Simulation summary

crystal  symmetry  method  remark  highest optical phonon frequency at Γ [cm⁻¹]
As3 Bi1 Ga4  Amm2, No. 38  GGA-PBEsol  without LO-TO splitting  253
Cu2 Pb1 S4 Zn1  I4̄2m, No. 121  r²SCAN  without LO-TO splitting  315
Cd1 Mg1 S1 Te1  P3m1, No. 156  HSEsol  without LO-TO splitting  353
Cl1 Fe1 Li1 O6  P312, No. 149  r²SCAN  without LO-TO splitting  811